Computed values

MoCo (013) (#11) | DFT-PBEsol | work function 4.9 eV
V₄SiS₈ (100) (#216) | DFT-r2SCAN | E_vac − E_VBM 5.2 eV
Ti5Ge2 (Pnma), no spin | r2SCAN+rVV10 | cell volume per atom 16 Å3/atom
MgScSbO5 (P21/c) | r2SCAN+rVV10 | calculated density 5.15 g/cm3 | ΔE vs. competing phases 46 meV/atom | cohesive energy 5.58 eV per atom
Y₃CuO₅ (#55) | DFT-r2SCAN | magnetic moment per atom 0.0 μ_B/atom
ZnPtS₂ (#115) | r2SCAN+rVV10 | magnetic moment per atom 0.0 μ_B/atom
NbGe₃ (#139) | DFT-r2SCAN | magnetic moment per atom 0.0 μ_B/atom
Ti3Nb2Sb (Ama2) | DFT-r2SCAN | calculated density 6.93 g/cm3 | ΔE vs. competing phases 21 meV/atom | cohesive energy 5.18 eV per atom | density of states at the Fermi level 1.02 per eV per atom
Ba3Mn2Cu4As2Te4 (I4/mmm) | r2SCAN+rVV10 | cell volume per atom 25 Å3/atom
MnFe₂F₈ (#69) | r2SCAN+U | maximum local moment m_max 4.06 μB | saturation magnetization 0.00 T | energy by which FM order is favored over the best competing order -104 meV per magnetic atom
Sn₂Si (#14) | DFT-r2SCAN | calculated density 4.84 g/cm3 | ΔE vs. competing phases 40 meV/atom | cohesive energy 3.69 eV per atom | density of states at the Fermi level 0.00 per eV per atom
ZnInGeN₃ (#9) | DFT-r2SCAN | cell volume per atom 13 Å3/atom
Au₂GaSi₂ (#166), no spin | DFT-r2SCAN | cell volume per atom 19 Å3/atom
CrHfTiO₇ (#13) | r2SCAN+rVV10 | cell volume per atom 13 Å3/atom
CoNbF₆ (#7) | r2SCAN+U | computed Eg^dir 0.93 eV
CaMn2F6 (P-3m1) | r2SCAN+U | bulk modulus K 105 GPa
NaLiHgO2 (P4/nmm) | DFT-r2SCAN | computed band gap 2.8 eV
TeO₂ (tellurium(IV) oxide) (#19), (011) facet | r2SCAN+rVV10 | surface energy σ 0.5 J/m2
WO2 (Pnma) | r2SCAN+U | magnetic moment per atom 0.7 μ_B/atom
Li₂Co₂Rh₂Ga₅ (#63) | DFT-PBEsol | cell volume per atom 13 Å3/atom
NiGaSe₂ (#122) | rev-vdW-DF2 | cell volume per atom 21 Å3/atom
CrTiMoO₆ (#102) | r2SCANh | cell volume per atom 10 Å3/atom
TiTa3O8 (Immm) | DFT-PBEsol | ΔEf -2.8 eV per atom
ZnGa₂O₂ (#194) | DFT-r2SCAN | ΔEf -1.1 eV per atom
Mg₃Fe₁₂Ni₈B₆ (#225) | DFT-r2SCAN | cell volume per atom 11 Å3/atom
V₁₂Cu₃Ga₄AlN₄ (011̄2) (#146) | DFT-r2SCAN | surface energy σ 2.5 J/m2
InSn₃Sb (#166), start: HSE06 | G0W0@HSE06 with spin-orbit coupling | energy margin of the topological classification (G0W0) 0.13 eV | E_inv (G0W0, negative for inverted bands) -0.37 eV | lasting inversion energy E_inv at the G_0W_0 level 0.00 eV
ZnW2O5 (R3m) | DFT-r2SCAN (remark: the magnetic order is undecided) | maximum local moment m_max 0.82 μB | saturation magnetization 0.03 T | magnitude of the spin polarisation P at the Fermi energy 53 % | energy by which FM order is favored over the best competing order -3 meV per magnetic atom
Ga₂Cr₂VO₈ (#12) | r2SCAN+U | magnetic moment per atom 0.0 μ_B/atom
Ba₂La₄CuPtO₁₀ (#65) | a test of r2SCAN+U's magnetic order (no splitting calculated) (remark: not an altermagnet) | average altermagnetic spin splitting (HSE06) 0.000 eV
NiZr₂O₅ (#62) | r2SCAN+U | cell volume per atom 13 Å3/atom
GdTe₂ (gadolinium ditelluride) (#129) | DFT-r2SCAN | bulk modulus K 61 GPa